Simulation summary

When ScIr3B2 (space group P6/mmm) is calculated with r2SCAN, the energy of formation is -0.69 eV per atom.
When NdScGe (space group I4/mmm) is calculated with r2SCAN, the energy of formation is -0.84 eV per atom.